Simulation summary

## 2H-MoS₂ (P6₃/mmc), Auᵢ
hybrid DFT (HSE06) results
d_NN(Au–S) at q = +1: 2.20 Å
d_NN(Au–S) at q = -1: 2.53 Å